{"formula": "monoclinic Rb2PdF2IBr", "sg": "No. 6", "xc": "r2SCAN", "volume [Å³ per atom]": 28.8}
{"formula": "orthorhombic Fe3MnB2", "sg": "No. 42", "xc": "HISS", "volume [Å³ per atom]": 10.0}
{"formula": "trigonal Ga6NP4As", "sg": "No. 156", "xc": "r2SCAN", "volume [Å³ per atom]": 19.1}
{"formula": "Na3Tl2Br5", "sg": "C2/m", "xc": "r2SCAN+SOC", "volume [Å³ per atom]": 31.1}
{"formula": "trigonal Sn3S4Te2", "sg": "No. 164", "xc": "rVV10", "volume [Å³ per atom]": 26.6}
{"formula": "ScAgSe2", "sg": "P-3m1", "xc": "PBEsol", "volume [Å³ per atom]": 20.8}
{"formula": "trigonal CaMg5As4", "sg": "No. 164", "case": "under biaxial strain of -1.5% in the (10-10) plane", "xc": "PBEsol", "volume [Å³ per atom]": 21.5}
{"formula": "TaWSe3S", "sg": "Pm", "xc": "rVV10", "volume [Å³ per atom]": 21.3}